Within HSE, aluminum-site lanthanum neighboring copper at an interstitial site (La_Al–Cu_i) in alpha-Al2O3 (R-3c, rhombohedral) (charge +3, spin 1, about C1 symmetry, nucleus: Cu with 6 O at 1.87 to 1.93 Å and 1 Al at 2.27 Å, part of the defect and with the most spin) (remark: transition-metal guests' couplings missed their lab check; much of the isotropic part may be the PAW potential's error; the orbital term is left out, and may be large) is found to have a copper-63 hyperfine interaction along the principal axis of weakest coupling of -280 MHz, a ⁶³Cu hyperfine A-tensor eigenvalue with the second-largest absolute value of -285 MHz, a principal value of A(⁶³Cu) with the largest magnitude of -312 MHz and a core spin-polarization contribution to A_iso(⁶³Cu) of -146 MHz.
Within rev-vdW-DF2, the Ru_4 cluster on α-cristobalite SiO2(101) (2.4 OSiMe3/nm², 2.4 OH/nm²) (lowest form found, unreacted with the surface) (remark: the same calculation in r2SCAN+rVV10 missed its lab check; may include a change of the surface itself; an atom lies within the surface; the flat form isn't level) is found to have an energy per atom relative to the bulk metal of 3.52 eV and an energy released per atom on forming the adsorbed cluster from free gas-phase atoms (positive if exothermic) of 3.64 eV.
Within DFT-LDA, wurtzite GaN with 16.7% Ca and 16.7% Zr on the cation sublattice ((0001) film at 0% biaxial strain, one quasi-random Ga32Ca8Zr8N48 cell) (remark: not checked against measurements) is found to have a static k value perpendicular to the c-axis at fixed strain of 11.94 and a static relative permittivity εr along c at constant strain of 14.66.
the reaction AlH3(N(CH3)3)* → AlH3* + N(CH3)3* on Al/Co-terminated CoAl(110) precovered with 6.6 Cl per nm² (0.91 nm² cell) was studied in RPBE//rev-vdW-DF2 (remark: the layer rearranges into a higher form than its reference, and a lower one may exist; no saddle was found on the path), where its ΔE_max of the proposed path vs. adsorbed reactant equals 0.64 eV.
Within PBEsol on r2SCAN geometries, Ga dissolved in IrSi (Pnma, orthorhombic) (rich limits set by the pure elements or spontaneous vacancies, ignoring other compounds) (remark: not checked against measurements) is found to have an equilibrium Ea for interstitial diffusion from the ground-state site, Ir-rich of 3.18 eV and an equilibrium Ea for interstitial diffusion from the ground-state site, Si-rich of 2.82 eV.
Within r2SCAN+rVV10, a ZrO2(001) thin-film capacitor (monoclinic P21/c phase, Ir(110) electrodes, short-circuited) (8 cation planes thick, clamped to the polar phase's lattice, twofold axis a along the polar phase's long axis, fcc Ir strained to fit the film, abrupt single-domain model, at the wider of its two interfaces) (remark: not checked against measurements) is found to have a number of contacts per unit area between film O and electrode Ir atoms of 7.5 per nm², a minimum distance between O in the film and Ir in the electrode of 1.99 Å, a mean separation of film O and electrode Ir atoms in contact across the interface of 2.06 Å, a number of contacts per unit area between film Zr and electrode Ir atoms of 17.5 per nm², a minimum distance between Zr in the film and Ir in the electrode of 2.88 Å and a mean separation of film Zr and electrode Ir atoms in contact across the interface of 3.21 Å.
Within r²SCAN, Cu-site Ru at the symmetric tilt grain boundary with (112) boundary plane and [1-10] tilt axis in θ-CuAl2 (substituting on the most compressed Cu site, one solute atom per 0.83 nm²) (remark: not checked against measurements) is found to have an impurity segregation energy with respect to a substitutional lattice site in bulk CuAl2 (negative if bound) of -0.55 eV.
Within detailed balance with unit sticking on r2SCAN+rVV10//rev-vdW-DF2, the HfI4/HfSi(210) adsorption system (Si-terminated surface, crystal axes chosen so that b < c < a) (remark: the same calculation in rev-vdW-DF2 missed its lab check on binding energies) is found to have a log10 of the thermal desorption rate constant k_des in s⁻¹ at 200 °C of -19.3, a log10 of the thermal desorption rate constant k_des in s⁻¹ at 300 °C of -12.9 and a log10 of the thermal desorption rate constant k_des in s⁻¹ at 400 °C of -8.5.